DFT results

Within DFT-PBE, a Zr2N(001) slab (P42/mnm, no. 136) (8.2 Å film) (remark: doubtful: it includes the strain energy of another functional's geometry) is found to have a surface energy of 2.19 J/m². Within DFT-PBE, an ordered AlP0.5As0.5(11-20) slab (R3m, no. 160) (7.9 Å film) is found to have a surface energy of 0.77 J/m². The (010) surface of WTa3O8 (Cmmm) (10.6 Å film) was studied in PET-OMat-S (machine-learned potential), where its surface energy equals 1.21 J/m². a Hf2TiN3(001) slab (Immm, no. 71) (9.4 Å film) was studied in DFT-PBEsol, where its surface energy equals 3.12 J/m². an In2Al2N3As(010) slab (Cm, no. 8) (7.0 Å film) was studied in DFT-PBEsol, where its surface energy equals 0.89 J/m². a CuPt-ordered InAs0.5Sb0.5(11-20) slab (R3m, no. 160) (4.5 Å film) was studied in RPBE, where its surface energy equals 0.24 J/m². Within SevenNet-0 (machine-learned potential), a GaP(110) slab (9.7 Å film) is found to have a surface energy of 0.69 J/m². Measurements on the (110) surface of GaP (F-43m) find a surface energy of 1.9 J/m² (zinc-blende, (110) face). Within DFT-PBEsol, an ordered Ge0.5Si0.5O2(110) slab (I41md, no. 109) (8.6 Å film) is found to have a surface energy of 1.14 J/m². Within DFT-PBEsol, a TiN(110) slab (10.5 Å film) (remark: doubtful: it includes the strain energy of another functional's geometry) is found to have a surface energy of 3.11 J/m². Within WC, a NaCl(110) slab (6.0 Å film) (remark: doubtful: it includes the strain energy of another functional's geometry) is found to have a surface energy of 0.35 J/m². In the lab, NaCl (Fm-3m) shows a surface energy of 0.3 J/m² (in air, splitting). a LuGaO3(11-20) slab (R3c, no. 161) (10.8 Å film) was studied in DFT (r2SCAN), where its surface energy equals 1.36 J/m². a TiGeSi(110) slab (F222, no. 22) (8.4 Å film) was studied in PET-OMat-S (machine-learned potential), where its surface energy equals 1.80 J/m². a B4 MgO(11-20) slab (8.3 Å film) was studied in DFT-PBEsol, where its surface energy equals 1.47 J/m². In the lab, MgO (Fm-3m) shows a mean surface energy of 1 J/m² (298 K, in vacuum). a TiVO4(010) slab (Cmmm, no. 65) (6.5 Å film) was studied in DFT-PBEsol, where its surface energy equals 0.34 J/m². an ordered LiCl0.5I0.5(11-20) slab (R-3m, no. 166) (6.0 Å film) was studied in DFT-PBE, where its surface energy equals 0.19 J/m². a CaMg2Sb2(0001) slab (P-3m1, no. 164) (22.4 Å film) was studied in PET-OMAD-S (machine-learned potential), where its surface energy equals 0.57 J/m². Within DFT-PBEsol, a GeTe(10-10) slab (P63/mmc, no. 194) (14.7 Å film) is found to have a surface energy of 0.34 J/m². Within PET-OMat-S (machine-learned potential), an ordered NiGe0.5Si0.5(001) slab (P21, no. 4) (9.1 Å film) is found to have a surface energy of 0.73 J/m². an orthorhombic ZnGeN2(100) slab (Pna21, no. 33) (8.3 Å film) was studied in optB88-vdW (remark: doubtful: it includes the strain energy of another functional's geometry), where its surface energy equals 1.77 J/m². a 6H-ZnS(10-10) slab (10.9 Å film) was studied in PET-OMAD-S (machine-learned potential), where its surface energy equals 0.86 J/m². Within vdW-DF-cx, the (110) surface of Nb4CrN5 (I4/mmm) (8.6 Å film) (remark: not the ground state; doubtful: it includes the strain energy of another functional's geometry) is found to have a surface energy of 1.57 J/m². Within PET-OMat-S (machine-learned potential), a β-Si3N4(0001) slab (7.3 Å film) is found to have a surface energy of 2.73 J/m². Experimentally, Si3N4 (phase not stated) has a mean surface energy of 1.8 J/m² (powder, clean, not oxidised). Within MACE-MPA-0 (machine-learned potential), an ordered AlAs0.5Sb0.5(11-20) slab (R3m, no. 160) (8.5 Å film) is found to have a surface energy of 0.52 J/m². Within DFT (LDA), an AgCuNiSn(110) slab (F-43m, no. 216) (6.7 Å film) (remark: doubtful: it includes the strain energy of another functional's geometry) is found to have a surface energy of 1.49 J/m².